At the PBE+D3(BJ) level, a two-dimensional crystal of ordered Ta0.5Nb0.5S2 (P2/m) (2-layer-thick film) shows a mean nearest-neighbor separation of 2.466 Å, a thickness between the outermost atoms of 8.887 Å and an average spacing between adjacent layers of 5.787 Å.

At the GGA-PBE level, a (110)-oriented film of indium arsenide (thickness ~11 Å, Sb replacing the outermost As atoms) shows a mean nearest-neighbor separation of 2.682 Å, a thickness between the outermost atoms of 9.778 Å and a distance from a substituted site to the nearest host atom in the film of 2.791 Å.

According to r²SCAN, the (010) surface of AlBN2 (Cm) (5.3 Å film) has a mean nearest-neighbor separation of 1.523 Å, a film thickness measured between the outermost atomic centers of 5.721 Å and a minimum atomic pair distance r_min of 1.334 Å.

According to GGA-PBE, the (100) facet of ordered SnS0.5Se0.5 (Pmn2_1) (6.2 Å thick film) has a mean nearest-neighbor separation of 2.571 Å, a film thickness measured between the outermost atomic centers of 3.975 Å and a minimum atomic pair distance r_min of 2.418 Å.

At the rev-vdW-DF2 level, a two-dimensional crystal of tungstenite (tungsten disulfide) (P6_3/mmc) (3-layer-thick film) shows a mean nearest-neighbor separation of 2.417 Å, a thickness between the outermost atoms of 15.62 Å and an average spacing between adjacent layers of 6.229 Å.

At the GGA-PBE level, the (110) facet of cubic lanthanum oxyfluoride (F-43m) (4.1 Å thick film) shows a mean nearest-neighbor separation of 2.295 Å, a film thickness measured between the outermost atomic centers of 2.587 Å and a minimum atomic pair distance r_min of 2.217 Å.

According to DFT-LDA, the (100) surface of FeCoNi (C2/m) (11.9 Å film) has a mean nearest-neighbor separation of 2.384 Å, a film thickness measured between the outermost atomic centers of 9.909 Å and a minimum atomic pair distance r_min of 2.358 Å.

According to r²SCAN, the (11-20) facet of NiCuSb2 (P-3m1) (4.0 Å thick film) has a mean nearest-neighbor separation of 2.467 Å, a film thickness measured between the outermost atomic centers of 2.335 Å and a minimum atomic pair distance r_min of 2.449 Å.

At the GGA-PBE level, the (11-20) facet of Au2Ge2Te5 (P-3m1) (8.4 Å thick film) shows a mean nearest-neighbor separation of 2.748 Å, a film thickness measured between the outermost atomic centers of 6.662 Å and a minimum atomic pair distance r_min of 2.661 Å.

According to GGA-PBEsol, the (11-20) facet of LiAgCl2 (R-3m) (7.4 Å thick film) has a mean nearest-neighbor separation of 2.431 Å, a film thickness measured between the outermost atomic centers of 5.781 Å and a minimum atomic pair distance r_min of 2.316 Å.

At the rev-vdW-DF2 level, a two-dimensional crystal of Si3C5 (Cm) (1 layer thick) shows a mean nearest-neighbor separation of 1.590 Å, a thickness between the outermost atoms of 3.201 Å, a lattice parameter along the a axis of 3.014 Å and a cell parameter along the b axis of 5.196 Å.

At the GGA-PBE level, the (001) surface of MoPt2-type VPt2 (Immm) (12.6 Å film) shows a mean nearest-neighbor separation of 2.703 Å, a film thickness measured between the outermost atomic centers of 11.07 Å and a minimum atomic pair distance r_min of 2.691 Å.

At the GGA-PBEsol level, the (11-20) facet of FePtSi4 (R-3m) (5.7 Å thick film) (remark: doubtful) shows a mean nearest-neighbor separation of 2.288 Å, a film thickness measured between the outermost atomic centers of 3.905 Å and a minimum atomic pair distance r_min of 2.256 Å.

According to GGA-PBE, the (001) surface of V2Cl (C222) (23.0 Å film) has a mean nearest-neighbor separation of 2.400 Å, a film thickness measured between the outermost atomic centers of 21.05 Å and a minimum atomic pair distance r_min of 2.374 Å.

At the DFT-LDA level, the (11-20) facet of lanthanum yttrium oxide (P-3m1) (7.5 Å thick film) shows a mean nearest-neighbor separation of 2.201 Å, a film thickness measured between the outermost atomic centers of 5.973 Å and a minimum atomic pair distance r_min of 2.086 Å.

At the GGA-PBE level, the (110) facet of orthorhombic tridymite (silica) (C222_1) (4.4 Å thick film) shows a mean nearest-neighbor separation of 1.639 Å, a film thickness measured between the outermost atomic centers of 2.285 Å and a minimum atomic pair distance r_min of 1.618 Å.

According to PBE+D3(BJ), a sheet of WSSe (P3m1) (4 layers) has a mean nearest-neighbor separation of 2.453 Å, a thickness between the outermost atoms of 21.93 Å and an average spacing between adjacent layers of 6.203 Å.

At the GGA-PBEsol level, the (10-10) facet of NiPt (R-3m) (4.6 Å thick film) shows a mean nearest-neighbor separation of 2.469 Å, a film thickness measured between the outermost atomic centers of 3.393 Å and a minimum atomic pair distance r_min of 2.434 Å.

At the GGA-PBEsol level, the (100) facet of D022 NbPd3 (I4/mmm) (5.8 Å thick film) shows a mean nearest-neighbor separation of 2.679 Å, a film thickness measured between the outermost atomic centers of 3.874 Å and a minimum atomic pair distance r_min of 2.651 Å.

At the GGA-PBEsol level, the (11-20) facet of Al2CTe (R3m) (9.0 Å thick film) shows a mean nearest-neighbor separation of 2.104 Å, a film thickness measured between the outermost atomic centers of 8.451 Å and a minimum atomic pair distance r_min of 1.855 Å.

At the PBE+D3(BJ) level, a two-dimensional crystal of 1T-tin diselenide (3-layer-thick film) shows a mean nearest-neighbor separation of 2.730 Å, a thickness between the outermost atoms of 15.24 Å and an average spacing between adjacent layers of 6.023 Å.

At the GGA-PBE level, the (001) facet of α-Sr2VO4 (I4/mmm) (12.8 Å thick film) shows a mean nearest-neighbor separation of 2.125 Å, a film thickness measured between the outermost atomic centers of 10.36 Å and a minimum atomic pair distance r_min of 1.913 Å.

At the GGA-PBEsol level, the (010) surface of PtNiCu2 (Cm) (6.6 Å film) shows a mean nearest-neighbor separation of 2.463 Å, a film thickness measured between the outermost atomic centers of 5.162 Å and a minimum atomic pair distance r_min of 2.410 Å.

According to GGA-PBEsol, the (001) surface of BaLa2ZrO6 (P21/c) (6.0 Å film) has a mean nearest-neighbor separation of 2.126 Å, a film thickness measured between the outermost atomic centers of 4.795 Å and a minimum atomic pair distance r_min of 1.910 Å.